DFT results

Sn2Si5C (I-4) was studied in GFN1-xTB (tight binding), where its polycrystalline shear modulus in the Voigt-Reuss-Hill approximation equals 38.97 GPa, its VRH-averaged elastic modulus E equals 103.5 GPa, its single-crystal elastic constant C11 equals 137.7 GPa, its single-crystal elastic constant C12 equals 89.51 GPa, its single-crystal elastic constant C13 equals 80.51 GPa and its single-crystal elastic constant C33 equals 128.9 GPa.
K5AuI4 (I4/mmm, no. 139) was studied in DFT (PBEsol), where its polycrystalline shear modulus in the Voigt-Reuss-Hill approximation equals 5.97 GPa, its VRH-averaged elastic modulus E equals 15.39 GPa, its single-crystal elastic constant C11 equals 19.95 GPa, its single-crystal elastic constant C12 equals 13.36 GPa and its single-crystal elastic constant C13 equals 3.32 GPa.
Sc2Pb3Ge (Pm, no. 6) was studied in PET-MAD-S 1.6 (machine-learned potential), where its polycrystalline shear modulus in the Voigt-Reuss-Hill approximation equals 22.08 GPa, its VRH-averaged elastic modulus E equals 59.30 GPa, its ΔE_mix vs. Cmcm ScGe2 and Cmcm ScPb2 equals 73.02 meV per atom, its Voigt-Reuss-Hill Poisson ratio ν_VRH equals 0.343, its longitudinal acoustic velocity (polycrystalline average) equals 3.203 km s⁻¹ and its vt (polycrystal) equals 1.567 km s⁻¹.
Within PET-OMAD-S (machine-learned potential), Ta9Nb2 (C2/m) is found to have a polycrystalline shear modulus in the Voigt-Reuss-Hill approximation of 23.47 GPa, a VRH-averaged elastic modulus E of 67.31 GPa, a Voigt-Reuss-Hill Poisson ratio ν_VRH of 0.434, a longitudinal acoustic velocity (polycrystalline average) of 3.607 km s⁻¹, a vt (polycrystal) of 1.230 km s⁻¹ and an elastic Debye temperature θD of 159.9 K.
Ta2NbAsP2 (Amm2, no. 38) was studied in PET-MAD-S 1.6 (machine-learned potential), where its polycrystalline shear modulus in the Voigt-Reuss-Hill approximation equals 110.8 GPa, its VRH-averaged elastic modulus E equals 273.1 GPa, its Voigt-Reuss-Hill Poisson ratio ν_VRH equals 0.232, its longitudinal acoustic velocity (polycrystalline average) equals 5.635 km s⁻¹, its vt (polycrystal) equals 3.327 km s⁻¹ and its elastic Debye temperature θD equals 432.3 K.
Within SevenNet-0 (machine-learned potential), MgGa2Se4 (P-42m, no. 111) is found to have a polycrystalline shear modulus in the Voigt-Reuss-Hill approximation of 18.54 GPa, a VRH-averaged elastic modulus E of 47.60 GPa, a single-crystal elastic constant C11 of 58.31 GPa, a single-crystal elastic constant C12 of 34.64 GPa, a single-crystal elastic constant C13 of 26.49 GPa and a single-crystal elastic constant C33 of 44.20 GPa.
Within MACE-MPA-0 (machine-learned potential), Nb6Zr2VCr3 (Cmmm, no. 65) is found to have a polycrystalline shear modulus in the Voigt-Reuss-Hill approximation of 16.89 GPa, a VRH-averaged elastic modulus E of 48.87 GPa, an ω_max(Γ) of the simulation cell of 208.5 cm-1, a ΔE_mix vs. P4/mmm Nb2VCr and P4/mmm Nb2ZrCr of 48.53 meV per atom, a Voigt-Reuss-Hill Poisson ratio ν_VRH of 0.447 and a longitudinal acoustic velocity (polycrystalline average) of 4.762 km s⁻¹.
LaBiPbSnO6 (R3, no. 146) was studied in MACE-MPA-0 (machine-learned potential), where its polycrystalline shear modulus in the Voigt-Reuss-Hill approximation equals 24.31 GPa, its VRH-averaged elastic modulus E equals 66.70 GPa, its single-crystal elastic constant C11 equals 152.2 GPa, its single-crystal elastic constant C12 equals 107.2 GPa, its single-crystal elastic constant C13 equals 66.43 GPa and its single-crystal elastic constant C33 equals 79.58 GPa.
Within PET-OMat-S (machine-learned potential), La2AgSn2 (P4/mbm) is found to have a polycrystalline shear modulus in the Voigt-Reuss-Hill approximation of 28.57 GPa, a VRH-averaged elastic modulus E of 72.97 GPa, a single-crystal elastic constant C11 of 69.67 GPa, a single-crystal elastic constant C12 of 39.20 GPa, a single-crystal elastic constant C13 of 44.92 GPa and a single-crystal elastic constant C33 of 106.1 GPa.
Within PET-MAD-S 1.6 (machine-learned potential), Sr4IrPt3Si4 (I-42m, no. 121) is found to have a polycrystalline shear modulus in the Voigt-Reuss-Hill approximation of 14.88 GPa, a VRH-averaged elastic modulus E of 36.62 GPa, an ω_max(Γ) of the simulation cell of 363.8 cm-1, a Voigt-Reuss-Hill Poisson ratio ν_VRH of 0.230, a longitudinal acoustic velocity (polycrystalline average) of 2.544 km s⁻¹ and a vt (polycrystal) of 1.506 km s⁻¹.
Within MACE-MPA-0 (machine-learned potential), Cu2ReCo3Si3 (Amm2) (remark: doubtful: it relaxed to a cell whose proportions differ from the given one's by over 8%) is found to have a polycrystalline shear modulus in the Voigt-Reuss-Hill approximation of 55.76 GPa, a VRH-averaged elastic modulus E of 152.4 GPa, an ω_max(Γ) of the simulation cell of 387.1 cm-1, a Voigt-Reuss-Hill Poisson ratio ν_VRH of 0.367, a longitudinal acoustic velocity (polycrystalline average) of 5.385 km s⁻¹ and a vt (polycrystal) of 2.469 km s⁻¹.
Within DFT (PBEsol), ZnVO3 (P-1, no. 2) is found to have a polycrystalline shear modulus in the Voigt-Reuss-Hill approximation of 24.71 GPa, a VRH-averaged elastic modulus E of 64.86 GPa, a largest single-site spin moment (m_max) of 0.770 μ_B, a Voigt-Reuss-Hill Poisson ratio ν_VRH of 0.312, a longitudinal acoustic velocity (polycrystalline average) of 4.763 km s⁻¹ and a vt (polycrystal) of 2.489 km s⁻¹.
Within PET-OMat-S (machine-learned potential), SrCa2Zn2Ga7 (R-3m, no. 166) is found to have a polycrystalline shear modulus in the Voigt-Reuss-Hill approximation of 28.33 GPa, a VRH-averaged elastic modulus E of 70.31 GPa, a single-crystal elastic constant C11 of 86.38 GPa, a single-crystal elastic constant C12 of 18.47 GPa, a single-crystal elastic constant C13 of 27.23 GPa and a single-crystal elastic constant C33 of 89.31 GPa.
Within PET-MAD-S 1.6 (machine-learned potential), Ag4Zn5Al (P4/mmm) is found to have a polycrystalline shear modulus in the Voigt-Reuss-Hill approximation of 19.46 GPa, a VRH-averaged elastic modulus E of 54.39 GPa, a single-crystal elastic constant C11 of 129.7 GPa, a single-crystal elastic constant C12 of 60.75 GPa, a single-crystal elastic constant C13 of 80.15 GPa and a single-crystal elastic constant C33 of 95.92 GPa.
Within PET-MAD-S 1.6 (machine-learned potential), Nb2WCN2 (P-6m2) is found to have a polycrystalline shear modulus in the Voigt-Reuss-Hill approximation of 174.9 GPa, a VRH-averaged elastic modulus E of 432.4 GPa, a single-crystal elastic constant C11 of 509.2 GPa, a single-crystal elastic constant C12 of 187.4 GPa, a single-crystal elastic constant C13 of 106.0 GPa and a single-crystal elastic constant C33 of 638.7 GPa.
GeTe2 (I-42d, no. 122) was studied in MACE-MPA-0 (machine-learned potential) (remark: doubtful: it relaxed to a cell whose proportions differ from the given one's by over 8%), where its polycrystalline shear modulus in the Voigt-Reuss-Hill approximation equals 5.58 GPa, its VRH-averaged elastic modulus E equals 14.90 GPa, its single-crystal elastic constant C11 equals 20.94 GPa, its single-crystal elastic constant C12 equals 8.22 GPa, its single-crystal elastic constant C13 equals 15.45 GPa and its single-crystal elastic constant C33 equals 21.16 GPa.
AlInN2 (P4/mmm, no. 123) was studied in DFT (PBEsol), where its polycrystalline shear modulus in the Voigt-Reuss-Hill approximation equals 136.7 GPa, its VRH-averaged elastic modulus E equals 337.4 GPa, its ΔE_mix vs. Fm-3m InN and Fm-3m AlN equals 285.7 meV per atom, its Voigt-Reuss-Hill Poisson ratio ν_VRH equals 0.234, its longitudinal acoustic velocity (polycrystalline average) equals 7.742 km s⁻¹ and its vt (polycrystal) equals 4.559 km s⁻¹.
Within rVV10, MgV2O2F8 (C2/m, no. 12) is found to have a polycrystalline shear modulus in the Voigt-Reuss-Hill approximation of 9.41 GPa, a VRH-averaged elastic modulus E of 25.00 GPa and a Voigt-Reuss-Hill Poisson ratio ν_VRH of 0.329.
Within PET-OMat-S (machine-learned potential), V2FePt3 (Cmmm) (remark: not the ground state) is found to have a polycrystalline shear modulus in the Voigt-Reuss-Hill approximation of 119.6 GPa, a VRH-averaged elastic modulus E of 278.1 GPa, a Voigt-Reuss-Hill Poisson ratio ν_VRH of 0.162, a longitudinal acoustic velocity (polycrystalline average) of 4.494 km s⁻¹, a vt (polycrystal) of 2.853 km s⁻¹ and an elastic Debye temperature θD of 387.6 K.
ZrRhAs (Pnma, no. 62) was studied in PET-OMAD-S (machine-learned potential), where its polycrystalline shear modulus in the Voigt-Reuss-Hill approximation equals 81.02 GPa, its VRH-averaged elastic modulus E equals 211.2 GPa and its Voigt-Reuss-Hill Poisson ratio ν_VRH equals 0.303.
Ca2AsH (P4/nmm, no. 129) was studied in DFT (PBEsol), where its polycrystalline shear modulus in the Voigt-Reuss-Hill approximation equals 38.26 GPa, its VRH-averaged elastic modulus E equals 91.90 GPa, its single-crystal elastic constant C11 equals 93.78 GPa, its single-crystal elastic constant C12 equals 31.44 GPa and its single-crystal elastic constant C13 equals 17.93 GPa.
W2Mo2NbCrC6 (Cm, no. 8) was studied in SevenNet-l3i5 (machine-learned potential), where its polycrystalline shear modulus in the Voigt-Reuss-Hill approximation equals 144.5 GPa, its VRH-averaged elastic modulus E equals 376.4 GPa, its ω_max(Γ) of the simulation cell equals 708.9 cm-1, its ΔE_mix vs. Amm2 WMoCrC3 and Amm2 WMoNbC3 equals 26.87 meV per atom, its Voigt-Reuss-Hill Poisson ratio ν_VRH equals 0.303 and its longitudinal acoustic velocity (polycrystalline average) equals 7.000 km s⁻¹.
Li3PS4 (I-42m, no. 121) was studied in MACE-MPA-0 (machine-learned potential), where its polycrystalline shear modulus in the Voigt-Reuss-Hill approximation equals 14.06 GPa, its VRH-averaged elastic modulus E equals 36.60 GPa, its single-crystal elastic constant C11 equals 52.86 GPa, its single-crystal elastic constant C12 equals 19.15 GPa, its single-crystal elastic constant C13 equals 25.83 GPa and its single-crystal elastic constant C33 equals 33.85 GPa. Experiment gives Li3PS4 (amorphous) a Young's modulus of 17 GPa (75Li2S-25P2S5 glass, approximate, compression stress-strain curve).
Fe2Co5Si (Pbam, no. 55) was studied in PET-OMat-S (machine-learned potential), where its polycrystalline shear modulus in the Voigt-Reuss-Hill approximation equals 93.51 GPa, its VRH-averaged elastic modulus E equals 240.3 GPa, its Voigt-Reuss-Hill Poisson ratio ν_VRH equals 0.285, its longitudinal acoustic velocity (polycrystalline average) equals 6.167 km s⁻¹, its vt (polycrystal) equals 3.382 km s⁻¹ and its elastic Debye temperature θD equals 504.3 K.
Within MACE-MPA-0 (machine-learned potential), Y4CoAg (C2/c, no. 15) is found to have a polycrystalline shear modulus in the Voigt-Reuss-Hill approximation of 13.98 GPa, a VRH-averaged elastic modulus E of 38.17 GPa, a Voigt-Reuss-Hill Poisson ratio ν_VRH of 0.365, a longitudinal acoustic velocity (polycrystalline average) of 3.431 km s⁻¹, a vt (polycrystal) of 1.581 km s⁻¹ and an elastic Debye temperature θD of 179.4 K.
Within PET-OMat-S (machine-learned potential), LaCuIn2 (Cmcm) is found to have a polycrystalline shear modulus in the Voigt-Reuss-Hill approximation of 24.35 GPa, a VRH-averaged elastic modulus E of 64.43 GPa, a Voigt-Reuss-Hill Poisson ratio ν_VRH of 0.323, a longitudinal acoustic velocity (polycrystalline average) of 3.514 km s⁻¹, a vt (polycrystal) of 1.797 km s⁻¹ and an elastic Debye temperature θD of 208.4 K.
Within SevenNet-l3i5 (machine-learned potential), K2HfH2F4 (Amm2, no. 38) is found to have a polycrystalline shear modulus in the Voigt-Reuss-Hill approximation of 20.96 GPa, a VRH-averaged elastic modulus E of 54.21 GPa, an ω_max(Γ) of the simulation cell of 1491 cm-1, a Voigt-Reuss-Hill Poisson ratio ν_VRH of 0.293, a longitudinal acoustic velocity (polycrystalline average) of 4.080 km s⁻¹ and a vt (polycrystal) of 2.208 km s⁻¹.
Within DFT (PBEsol), L21 TiFe2Si is found to have a polycrystalline shear modulus in the Voigt-Reuss-Hill approximation of 158.6 GPa, a VRH-averaged elastic modulus E of 393.0 GPa, a single-crystal elastic constant C11 of 478.1 GPa, a single-crystal elastic constant C12 of 137.2 GPa, a single-crystal elastic constant C44 of 151.2 GPa and a Voigt-Reuss-Hill Poisson ratio ν_VRH of 0.239.
Within PET-OMat-S+D3(BJ) (machine-learned potential), CsSrCl3 (P4/mbm) is found to have a polycrystalline shear modulus in the Voigt-Reuss-Hill approximation of 9.38 GPa, a VRH-averaged elastic modulus E of 24.58 GPa, a single-crystal elastic constant C11 of 28.35 GPa, a single-crystal elastic constant C12 of 16.26 GPa, a single-crystal elastic constant C13 of 14.26 GPa and a single-crystal elastic constant C33 of 53.14 GPa.
Within PET-OMat-S (machine-learned potential), SnPbSi4CGe5 (R3) is found to have a polycrystalline shear modulus in the Voigt-Reuss-Hill approximation of 35.32 GPa, a VRH-averaged elastic modulus E of 89.64 GPa, a single-crystal elastic constant C11 of 107.9 GPa, a single-crystal elastic constant C12 of 38.71 GPa, a single-crystal elastic constant C13 of 39.38 GPa and a single-crystal elastic constant C33 of 133.8 GPa.
FrK2Au3Bi2 (R-3m, no. 166) was studied in PET-MAD-S 1.6 (machine-learned potential), where its polycrystalline shear modulus in the Voigt-Reuss-Hill approximation equals 9.68 GPa, its VRH-averaged elastic modulus E equals 24.86 GPa, its single-crystal elastic constant C11 equals 29.25 GPa, its single-crystal elastic constant C12 equals 13.00 GPa, its single-crystal elastic constant C13 equals 14.47 GPa and its single-crystal elastic constant C33 equals 30.72 GPa.
Within MACE-MPA-0 (machine-learned potential), Hf5In (P-62m) is found to have a polycrystalline shear modulus in the Voigt-Reuss-Hill approximation of 45.01 GPa, a VRH-averaged elastic modulus E of 119.3 GPa, a single-crystal elastic constant C11 of 161.9 GPa, a single-crystal elastic constant C12 of 87.06 GPa, a single-crystal elastic constant C13 of 84.31 GPa and a single-crystal elastic constant C33 of 193.8 GPa.